DFT results

We ran DFT (r2SCAN) on GaInAs2O8 (C2) (remark: doubtful: the cell and its end members may not have kept one structure) and found that its energy of mixing from GaAsO4 and InAsO4 in the C2221 structure is 2.984 meV/atom.